| Compound | Symmetry | Case | Functional | Remark | Result |
|---|---|---|---|---|---|
| monoclinic HfO2 | - | Rh atom occupying a Hf lattice site (Rh_Hf) | r2SCAN with HSE06 band edges | less sure for a partly filled d or f shell; the host's gap may be too narrow | transition level ε(+/0) measured from the VBM 1.17 eV; transition level ε(+/0) measured down from the CBM 4.51 eV; transition level ε(0/−) measured from the VBM 1.95 eV; transition level ε(0/−) measured down from the CBM 3.74 eV; transition level ε(−/3−) measured from the VBM 4.11 eV; transition level ε(−/3−) measured down from the CBM 1.57 eV |
| free-standing monolayer phosphorene with an H adatom | - | - | r2SCAN+rVV10 | such values missed their lab check | transition level ε(+/0) measured from the VBM 0.37 eV; transition level ε(+/0) measured down from the CBM 0.67 eV; vacuum-aligned ε(+1/0) -4.83 eV; transition level ε(0/−) measured from the VBM 1.06 eV; transition level ε(0/−) measured down from the CBM -0.03 eV; vacuum-aligned ε(0/-1) -4.14 eV |
| O vacancy with 2 N in place of 2 O beside it near the interface of amorphous SiO2 on amorphous InGaZnO4 | - | a-InGaZnO4 side of interface 1, d = 1.3 Å | r2SCAN | one site in one model; the glass itself may hold the carrier; the defect moves or rebonds away from this site; includes a wider rearrangement of the stack; an unsure charge correction; the same calculation in HSE06 missed its lab check | trap energy E_T − E_V for the +3/+2 transition, with respect to the a-InGaZnO4 valence band 0.65 eV |
| GaAs | F-43m | slip by 1/6[11-2] on (111), in the glide set, with 2×10²⁰ free holes per cm³ | PBEsol on r2SCAN geometries | not checked against measurements | γ_usf with in-plane atomic positions held fixed and relaxation along the plane normal 1226 mJ/m²; γ-surface energy at the full slip vector, atoms relaxed only perpendicular to the slip plane 47.5 mJ/m² |
| 4H-SiC | - | defect pair of a vacant C site and an O atom occupying a C lattice site (Va_C–O_C), 4H polytype, C(h) and C(k) sites, q = -1, S = 1/2, symmetry ~Cs | r2SCAN on HSE06 geometries | - | summed spin population Σρ(C) 0.32 electrons; summed spin population Σρ(O) 0.03 electrons; summed spin population Σρ(Si) 0.65 electrons |
| 3C-SiC:Sb (F-43m, 0.926% of Si sites, [Sb] = 4.5×10²⁰ cm⁻³) | - | neutral dopants in a periodic supercell, undoped r2SCAN lattice parameters, without SOC | LAK on r2SCAN geometries | the same calculation in HSE06 missed its lab check | calculated electron-induced band gap change in the pristine host (jellium model, equal carrier density) -0.015 eV; electron effective mass from the plasma frequency (undoped host in jellium, same n) 0.336 m_0; unscreened ω_p of the jellium-compensated pristine host at equal electron concentration 1.36 eV |
| AlH3(N(CH3)3) adsorbed on Al/Ni-terminated NiAl(110) precovered with 2.4 acac per nm² | - | 1.64 nm² cell, acac: acetylacetonate | rev-vdW-DF2 | - | shortest adsorbate-to-substrate Al–Ni bond distance 2.43 Å; shortest aluminum-aluminum bond from adsorbate to surface 2.77 Å; shortest adsorbate-to-substrate H–Ni bond distance 1.57 Å; shortest adsorbate-to-substrate H–Al bond distance 1.71 Å; Al-N bond length of the adsorbed species 2.09 Å; longest C-N bond length in the adsorbate 1.49 Å |
| amorphous InGaZnO4 quenched at 3 K/ps | - | Ga atom (neighbours O at 1.81, 1.81 and 1.87 Å; nearest metal Zn at 2.82 Å; 1.55 Å from the defect) with the most spin in its sphere at an O vacancy (charge +1; the missing O was bonded to 2 In, 1 Ga and 1 Zn; nearest metals Ga at 1.5 Å, Zn at 2.0 Å, In at 2.1 Å, In at 2.6 Å and Zn at 3.3 Å) | r2SCAN | a learned potential made the glass; this form is never the stable one in HSE06 | s-like net spin within the atom's PAW radius 0.057 electrons; p-electron spin moment of the atom within its PAW sphere 0.079 electrons; spin-up minus spin-down d occupation in the atom's PAW sphere 0.011 electrons |
| reaction Ir(EtCp)(CO)2* → Ir(EtCp)(CO)* + CO* on Ir(111) | - | - | r2SCAN+rVV10//rev-vdW-DF2 | the same calculation in rev-vdW-DF2 missed its lab check | transition-state energy relative to the adsorbed reactant 0.17 eV; E_TS − E(gas-phase reactant) -4.04 eV |
| Bi | R-3m | cleavage on the (0001) plane, A7 structure, cut between atomic planes 2.53 Å apart | RPBE on rescaled r2SCAN geometries | not checked against measurements | relaxed cleavage energy (sum over both faces, 1×1 cell) 0.114 J m⁻²; unrelaxed cleavage energy (total for both faces) 0.116 J m⁻²; maximum traction under rigid separation (estimated at the r2SCAN peak-traction opening) 0.82 GPa |
| Sb adatom on a free-standing 1H-MoS2 monolayer with a V_S2 column vacancy (top and bottom S of the same column missing) | - | - | r2SCAN+rVV10 | not checked against measurements | penetration barrier through the sheet from the landing site 3.57 eV |
| Lu,Nb-codoped polar orthorhombic HfO2 (Pca2₁) with 3.12% Lu and 3.12% Nb on the cation sites | - | fully relaxed, single Hf30LuNbO64 SQS | r2SCAN+rVV10 | not checked against measurements | average ion-clamped dielectric constant ε_∞ 4.78 |